When orthorhombic PdSn3 [#64] is calculated with DFT-r2SCAN, the magnetic moment per atom is 0.0 μ_B/atom. We ran DFT-r2SCAN on triclinic ordered CaZrGe1.75Si0.25O7 [#1] and found that its magnetic moment per atom is 0.0 μ_B/atom. When BiIn7Si8O28 [C2] is calculated with r²SCANh, the magnetic moment per atom is 0.0 μ_B/atom. When Nb3SiN [Cmcm] is calculated with r²SCANh, the magnetic moment per atom is 0.0 μ_B/atom. When rhombohedral Zr30Sn18Si5Sb [#166] is calculated with DFT-r2SCAN, the magnetic moment per atom is 0.0 μ_B/atom. When As2S3 [P21/c] is calculated with HSE06+D3, the magnetic moment per atom is 0.0 μ_B/atom. When monoclinic TaVMo2B4 [#8] is calculated with DFT-r2SCAN, the magnetic moment per atom is 0.0 μ_B/atom. When tetragonal KAg16Cu7P8S32 [#82] is calculated with r²SCANh, the magnetic moment per atom is 0.0 μ_B/atom. When Y3GaN [Pm-3m] is calculated with r²SCAN+rVV10, the magnetic moment per atom is 0.0 μ_B/atom. We ran r²SCAN+rVV10 on hexagonal Ga4SiC4 [#186] and found that its magnetic moment per atom is 0.0 μ_B/atom. When monoclinic LiAg7(P2O7)4 [#5] is calculated with DFT-r2SCAN, the magnetic moment per atom is 0.0 μ_B/atom. When monoclinic Ti4Cu2In5 [#10] is calculated with DFT-r2SCAN, the magnetic moment per atom is 0.0 μ_B/atom. We ran DFT-r2SCAN on cubic FeNi7 [#225] and found that its magnetic moment per atom is 1.0 μ_B/atom. When vaesite (NiS2) is calculated with DFT-r2SCAN, the magnetic moment per atom is 0.0 μ_B/atom. We ran r²SCAN+rVV10 on orthorhombic KAgCO3 [#73] and found that its magnetic moment per atom is 0.0 μ_B/atom. We ran OFR2 on cubic Ti6Al2C [#225] (remark: the magnetic order is undecided) and found that its magnetic moment per atom is 0.2 μ_B/atom. When orthorhombic TaBSe [#63] is calculated with r²SCAN+rVV10, the magnetic moment per atom is 0.0 μ_B/atom. When monoclinic MgAg4In [#12] is calculated with DFT-r2SCAN, the magnetic moment per atom is 0.0 μ_B/atom. We ran DFT-r2SCAN on rhombohedral Fe2Co2In [#166] and found that its magnetic moment per atom is 1.8 μ_B/atom. When monoclinic BiIn8Ga16Al7O48 [#5] is calculated with HSEsol, the magnetic moment per atom is 0.0 μ_B/atom. When hexagonal Gd3Au2In3 [#189] is calculated with r²SCAN+rVV10 (remark: the magnetic order is undecided), the magnetic moment per atom is 0.0 μ_B/atom. When orthorhombic Ni5Si [#65] is calculated with DFT-r2SCAN, the magnetic moment per atom is 0.3 μ_B/atom. We ran DFT-PBEsol on Ni5Ir [C2/m] and found that its magnetic moment per atom is 0.5 μ_B/atom. When triclinic Zn12Ge5O20(CO4) [#1] is calculated with r²SCANh, the magnetic moment per atom is 0.0 μ_B/atom. We ran DFT-r2SCAN on La2IrPd3Ge4 [P-4m2] and found that its magnetic moment per atom is 0.0 μ_B/atom. We ran DFT-r2SCAN on VRhP [Pnma] and found that its magnetic moment per atom is 0.0 μ_B/atom. When monoclinic In8Te12Se3 [#15] is calculated with r²SCAN+rVV10, the magnetic moment per atom is 0.0 μ_B/atom. We ran r²SCANh on Cu8Ga7SiO16 [C2/m] and found that its magnetic moment per atom is 0.0 μ_B/atom. We ran r²SCAN+rVV10 on SrAg2Sn2 [I4/mmm] and found that its magnetic moment per atom is 0.0 μ_B/atom. When monoclinic AcN2 [#15] is calculated with DFT-r2SCAN, the magnetic moment per atom is 0.0 μ_B/atom. When monoclinic In31ZrTe16S32 [#8] is calculated with r²SCAN+rVV10 (remark: the magnetic order is undecided), the magnetic moment per atom is 0.0 μ_B/atom. When orthorhombic TmCrO3 is calculated with r²SCAN+U (remark: 4f moments left out), the magnetic moment per atom is 0.0 μ_B/atom.